Simulation summary

MACE-MPA-0 (machine-learned potential) run on indium gallium aluminum nitride (In2Ga2AlN5) [Cm], neutral oxygen interstitial (O_i), 30-atom cell, μ_i = μ_i(pure element) finished: formation energy = 0.3 eV
HSE12s run on Zr3TiTa6Si8 [P1] finished: calculated band gap = 0.0 eV
PBEsol+DMFT run on Co-Pd-Ni compound CoPdNi4 [Cmmm] finished: calculated band gap = 0.0 eV
HISS run on europium iron oxide (EuFeO3) [Pnma], (100) facet, thickness t = 10.7 Å (remark: not the ground state) finished: largest spin moment on one atom = 5.989 μB
DFT-HSE06 run on Au-Cu-Sn compound Au4CuSn3 [P-6m2] finished: density of states within about 0.4 eV of the Fermi level = 0.337 states/eV per atom
AM05 run on HfO2 [Pca21], H substituting for O (4-fold site), 12.5% H finished: net spin moment of the cell = 0.987 μB, largest spin moment on one atom = 0.191 μB
DFT-PBEsol run on Fr2TaOCl5 [I4mm] (remark: without LO-TO splitting) finished: highest zone-center phonon = 904 cm-1
r²SCAN+SOC run on Ta-Nb compound Ta10Nb3 [P-1] finished: density of states within about 0.4 eV of the Fermi level = 1.295 states/eV per atom
HSE12 run on LiLuC2O6 [R-3], titanium replacing lutetium (TiLu), site fraction 1/4 finished: calculated gap between filled and empty levels = 4.069 eV, net spin moment of the cell = 1 μB, largest spin moment on one atom = 0.911 μB
DFT-HSE06 run on K2AuIBr4 [C2/m] (remark: doubtful) finished: hole mass (harmonic mean over directions) = 0.275 m_e
TM run on Rh-Pt-Cu compound RhPtCu4 [P4/mmm] finished: density of states within about 0.2 eV of the Fermi level = 0.773 states/eV per atom
HISS run on Co-Ni compound Co5Ni2, (001) thin film, ~11 Å slab cut parallel to {210} of the cubic parent structure, with Cu occupying the outermost Co sites (remark: doubtful: the run may have ended in a false, metastable or unconverged electronic or spin state) finished: density of states within about 0.2 eV of the Fermi level = 0.181 states/eV per atom, spin polarisation near the Fermi level = 15.24 %, largest spin moment on one atom = 2.251 μB
DFT-r2SCAN run on zirconium germanide (Zr3Ge2) [P4/mbm] finished: lattice constant a = 7.215 Å, lattice constant c = 3.745 Å
PET-OMat-S (machine-learned potential) run on Mn2ZnGa [Fm-3m] finished: volume = 13 Å³/atom
DFT-r2SCAN run on MnAgIn2Te4 [I-42m], Mo substituting for Mn, 1 in 4 finished: substitution energy = 2.6 eV
DFT (LDA) run on Sc-W-Cr compound ScWCr4 [F-43m], neutral chromium-on-scandium antisite defect (CrSc), 24-atom cell, μ_i = μ_i(pure element) (remark: doubtful: it includes the strain energy of another functional's geometry) finished: formation energy = 1.8 eV
DFT-HSE06 run on Zr-V-Ga compound Zr6VGa2, (10-10) thin film, ca. 13 Å thick, in the ordered crystal's own setting, outermost Ga sites occupied by Al (remark: doubtful) finished: magnetic moment = 0.1 μB/atom
DFT-PBEsol run on Hg2SnSiAs4 [Fmm2] finished: volume = 26 Å³/atom
DFT-r2SCAN run on BeZnTe2 [I-42d], (110) surface, 4.1 Å film finished: electron affinity = 2.8 eV
WC run on RbH4VO2F4 [C2/c], neutral interstitial hydrogen (H_i), 24-atom cell, μ_i = μ_i(pure element) (remark: doubtful: it includes the strain energy of another functional's geometry) finished: formation energy = 1.4 eV
DFT (LDA) run on gallium sulfide (Ga2S5) [C2/m] finished: electron effective mass = 0.27 m_e
WC run on Co-Ga-Sn compound CoGaSn [F-43m], copper replacing gallium (CuGa), site fraction 1/8 finished: density of states within about 0.4 eV of the Fermi level = 0.704 states/eV per atom
DFT-r2SCAN run on TaNi14Zn [P4/mmm] finished: density of states within about 0.4 eV of the Fermi level = 0.974 states/eV per atom, spin polarisation near the Fermi level = -66.24 %, largest spin moment on one atom = 0.942 μB
DFT-r2SCAN run on Al2Ge2O7 (001) [C2/c], thickness t = 13.7 Å finished: surface energy = 1.5 J/m2
BEEF-vdW run on cobalt platinum selenide (CoPtSe4), ultrathin sheet finished: work function = 5.7 eV
DFT-r2SCAN run on Ir2SbAsTe2 [P21] finished: electron effective mass = 0.79 m_e
SG4 run on Ti3Nb3GeSi2 [P-62m], (10-10) surface, 17.7 Å film (remark: doubtful: it includes the strain energy of another functional's geometry) finished: surface energy = 2.8 J/m2
DFT (LDA) run on CeRh2Ge2 [I4/mmm] finished: density of states within about 0.2 eV of the Fermi level = 1.801 states/eV per atom
DFT-HSE06 run on K2RbTlCd2Si2S8 [P222] finished: electron effective mass = 0.48 m_e
rVV10 run on W3Mo2S6Se4 [Cm] finished: formation energy = -0.8 eV/atom
DFT-r2SCAN run on LaY3Po4 [Pm-3m] finished: density of states within about 0.4 eV of the Fermi level = 0.713 states/eV per atom
DFT-r2SCAN run on Ti5Al2CN2 [R-3m], neutral missing titanium atom (VTi) (next to 3 C), 40-atom cell, μ_i = μ_i(pure element) finished: formation energy = 5.8 eV